DFT results

r²SCAN+U+rVV10 gives Al2TiI4Br4 in C2/m, monoclinic an energy above hull of 1 meV/atom, a density of 4.02 g/cm³ and a formation energy with spin-orbit coupling of -1.049 eV/atom.